Computed values

At the HSE06 on r2SCAN geometries level, an O atom (bonded to 1 In and 2 Ga; 3.68 Å from the defect) at interstitial H (charge +1; as a hydroxyl; nearest metals Ga at 2.6 Å, In at 2.6 Å, Zn at 2.6 Å, Zn at 2.9 Å and Ga at 3.2 Å) in glassy InGaZnO$_{4}$ (remark: such values missed their lab check; a learned potential made the glass; includes a lasting rearrangement of the glass) shows a nuclear quadrupole coupling constant C_Q of ¹⁷O of 5.56 MHz.